## Sr3SbN [P63/mmc], at 300 K
r2SCAN+rVV10 results
intragrain lattice thermal conductivity along a for a grain size of 100 nm: 1.1 W m-1 K-1
lattice thermal conductivity along the b axis within a single 100 nm grain: 1.1 W m-1 K-1
κL along c in a single 100 nm grain: 4.9 W m-1 K-1

## NaGe2N3 [Cmc2_1]
DFT-r2SCAN results
remark: signs depend on the cell's orientation
electrooptic constant r13: -0.74 pm/V
electrooptic constant r23: -0.73 pm/V
electrooptic constant r33: 0.66 pm/V
electrooptic constant r51: -0.64 pm/V
electrooptic constant r42: -0.38 pm/V

## Sc4SeS5 [C2/m], calculated at 300 K
DFT-r2SCAN results
phonon thermal conductivity: 5.2 W m-1 K-1
κ_lat without phonon-isotope scattering: 5.3 W m-1 K-1
phonon thermal conductivity for a grain size of 100 nm: 3.6 W m-1 K-1
thermal diffusivity of the lattice: 3.1 mm²/s
volumetric heat capacity at constant volume: 1.70 MJ/(m³ K)
heat-capacity-weighted anharmonic linewidth-to-frequency ratio in percent: 1.4

## zirconyl fluoride [Pca2_1], electrons
HSE06+SOC results
thermoelectric power (TEP) at 300 K with doping of 1e+18 per cubic centimetre: -760 μV K⁻¹
thermoelectric power (TEP) at 300 K with doping of 1e+19 per cubic centimetre: -562 μV K⁻¹
thermoelectric power (TEP) at 300 K with doping of 1e+20 per cubic centimetre: -364 μV K⁻¹
thermoelectric power (TEP) at 300 K with doping of 1e+21 per cubic centimetre: -171 μV K⁻¹

## scandium vanadate [P2/c], holes
r2SCAN+SOC results
maximum power factor per unit relaxation time (PF/τ) at 300 K: 11 ×10¹⁰ W/(m K² s)
maximum power factor per unit relaxation time (PF/τ) at 600 K: 27 ×10¹⁰ W/(m K² s)
maximum power factor per unit relaxation time (PF/τ) at 900 K: 41 ×10¹⁰ W/(m K² s)

## Ba2P7Cl [P2_1/m], calculated at 300 K
r2SCAN+rVV10 results
phonon thermal conductivity: 0.51 W m-1 K-1
κ_lat without phonon-isotope scattering: 0.51 W m-1 K-1
phonon thermal conductivity for a grain size of 100 nm: 0.44 W m-1 K-1
thermal diffusivity of the lattice: 0.35 mm²/s
volumetric heat capacity at constant volume: 1.45 MJ/(m³ K)
heat-capacity-weighted anharmonic linewidth-to-frequency ratio in percent: 6.3

## PtCuF6 [P-1], calculated at 600 K
DFT-r2SCAN results
cutoff frequency for 50% of the phonon heat transport: 51 cm-1
cutoff frequency for 90% of the phonon heat transport: 158 cm-1

## YAuTe2 [Ima2]
r2SCAN and r2SCAN+rVV10 results
largest ωLO among the polar modes: 185 cm-1

## Sr3InB3O9 [R-3]
DFT-r2SCAN results
root-mean-square displacement of Sr along one axis at 0 K: 0.041 Å
root-mean-square displacement of In along one axis at 0 K: 0.033 Å
root-mean-square displacement of B along one axis at 0 K: 0.052 Å
root-mean-square displacement of O along one axis at 0 K: 0.059 Å

## beta-MgCl2 [P-3m1], at 300 K
r2SCAN+rVV10 results
median vg of heat-carrying phonons along the κ_max direction: 2.6 km s⁻¹
median τ of heat-carrying phonons along the κ_max direction: 4.2 ps

## AlGaAg2Se4 [I-4]
r2SCAN+rVV10 results
Al–Se nearest-neighbor distance: 2.39 Å
Ga–Se nearest-neighbor distance: 2.41 Å
Ag–Se nearest-neighbor distance: 2.64 Å

## La4Ni3O10 [I4/mmm]
r2SCAN+U results
remark: has imaginary modes; without LO-TO splitting
highest Γ-point phonon frequency: 652 cm-1

## Bi2RuNiZr2 [I-42d], holes
HSE06+SOC results
maximum PF/τ at 300 K with a Seebeck coefficient of at least 100 μV/K in magnitude: 6.9 ×10¹⁰ W/(m K² s)

## Fe2Ba3Ge4O14 [C2]
r2SCAN+U and HSE06 results
remark: signs depend on the cell's orientation
d14 coefficient: -1.7 pC/N
d16 coefficient: -7.7 pC/N
d21 coefficient: -12.8 pC/N
d22 coefficient: 28.9 pC/N
d23 coefficient: -9.8 pC/N
d25 coefficient: 22.3 pC/N

## MoRb2O2S2 [C2/c]
r2SCAN+rVV10 results
mean on-site force constant Φii of Rb: 36 N/m
mean on-site force constant Φii of Mo: 750 N/m
mean on-site force constant Φii of O: 250 N/m
mean on-site force constant Φii of S: 134 N/m

## Ca3C3Se [P-6m2], electrons
HSE06+SOC results
thermoelectric power (TEP) at 600 K with doping of 1e+18 per cubic centimetre: -737 μV K⁻¹
thermoelectric power (TEP) at 600 K with doping of 1e+19 per cubic centimetre: -538 μV K⁻¹
thermoelectric power (TEP) at 600 K with doping of 1e+20 per cubic centimetre: -341 μV K⁻¹
thermoelectric power (TEP) at 600 K with doping of 1e+21 per cubic centimetre: -148 μV K⁻¹

## Ta2Ba2O7 [C2/m]
DFT-r2SCAN results
total (electronic + ionic) dielectric constant: 7.3

## FeScTeO6 [P42nm], at 300 K
r2SCAN+U results
heat-carrier mean free path (median): 63 nm
median velocity of the phonons responsible for heat conduction: 3.9 km s⁻¹
median phonon lifetime (heat-carrying modes): 14 ps

## wurtzite-derived zinc silicon nitride, calculated at 300 K
DFT-r2SCAN results
lattice thermal conductivity along the a axis: 50 W m-1 K-1
lattice thermal conductivity along [010]: 52 W m-1 K-1
lattice thermal conductivity along the c axis: 60 W m-1 K-1

## HgGeS [P3m1]
r2SCAN+SOC results
remark: The undoped crystal's own electrons and holes change the coefficient by 10 μV/K or more up to 10¹⁸ per cm³ at 600 K and up to 10¹⁹ at 900 K, and the second set's often at heavier doping and lower temperature too. Those values hang on the gap, and on giving electrons and holes the same relaxation time. r2SCAN usually makes a gap too narrow. HSE06 gives these bands a gap of 0.94 eV
a-axis Seebeck coefficient αa (undoped, T = 600 K): -653 μV K⁻¹
a-axis Seebeck coefficient αa (undoped, T = 900 K): -427 μV K⁻¹
intrinsic Seebeck coefficient along the c axis at 600 K: 347 μV K⁻¹
intrinsic Seebeck coefficient along the c axis at 900 K: 239 μV K⁻¹

## Ba2YbIrO6 [Fm-3m], at 300 K
DFT-r2SCAN results
cubic anharmonic force as a percentage of the harmonic force at classical thermal displacements: 15
Γ_4ph as a percentage of Γ_total for heat-carrying phonons: 16
coherences' conductivity κC as a percentage of total lattice thermal conductivity: 4

## PtSr2O4 [I4_1/acd]
DFT-r2SCAN results
remark: has imaginary modes
electronic contribution to the dielectric constant: 6.44
refraction index: 2.54
linear birefringence: 0.441
optical reflectivity at photon energies below Eg: 0.189
electronic part of the polarisability (αel): 15.1 Å³ per formula unit
largest ωLO among the polar modes: 707 cm-1

## MnZn2F6 [R3]
r2SCAN+U results
upper-bound estimate of the polarization reversal barrier Eb: 172 meV/atom
upper bound to the double-well depth of the polar distortion: 172 meV/atom
intrinsic coercive field Ec (upper bound): 98.1 MV/cm
excess energy of the non-polar reference phase over the polar crystal: 172 meV/atom

## Be5Pt [F-43m], holes
HSE06+SOC results
thermoelectric power (TEP) at 300 K with doping of 1e+18 per cubic centimetre: 483 μV K⁻¹
thermoelectric power (TEP) at 300 K with doping of 1e+19 per cubic centimetre: 295 μV K⁻¹
thermoelectric power (TEP) at 300 K with doping of 1e+20 per cubic centimetre: 132 μV K⁻¹
thermoelectric power (TEP) at 300 K with doping of 1e+21 per cubic centimetre: 36 μV K⁻¹